According to r²SCAN+rVV10, the reaction CCTBA → CO* + C11H10Co2O5* (dissociative adsorption) on clean (111) surface of Ir (surface cell area 1.02 nm²) (remark: the saddle may be that of another motion) has a Bader charge of the reacting Co atom at the transition state of 0.67 e and a Bader charge of the reacting C atom at the transition state of 1.00 e.